Ca₃Au₂Bi₂ (No. 65), (131) facet by r²SCAN → E_vac − E_F 3.5 eV
CaPtCu (No. 62), (100) facet by r²SCAN+rVV10 → E_vac − E_F 2.4 eV
fcc iridium, (331) facet by r²SCAN → E_vac − E_F 5.1 eV [experiment: Ir (fcc, Fm-3m): work function 5.27 eV]
HfSbTe (No. 71), (010) facet by r²SCAN+rVV10 → E_vac − E_F 4.8 eV
YGe₃ (No. 63), (130) facet by r²SCAN → E_vac − E_F 4.0 eV
La₃BiO₂ (No. 139), (103) facet by r²SCAN+rVV10 → E_vac − E_F 2.7 eV
MnFeCo₂ (No. 225), (110) facet by r²SCAN → E_vac − E_F 4.7 eV
YCo₂Ge₂ (No. 139), (116) facet by r²SCAN → E_vac − E_F 4.1 eV
Ni₇PdSi₈ (No. 2), (11-2) facet, spin-paired calculation by r²SCAN → E_vac − E_F 5.1 eV
ThFe₃Al₂ (No. 191), (21-30) facet by r²SCAN → E_vac − E_F 3.6 eV
VMo2O6 (P42/mnm), (101) surface by r²SCAN+rVV10 → E_vac − E_F 5.4 eV
Ni5Pd2 (Ibam), (130) surface by r²SCAN → E_vac − E_F 4.7 eV